Computed values

We ran r2SCAN on Ag3GaSiO5 (Cc) and found that its enthalpy of formation is -1.5 eV atom⁻¹.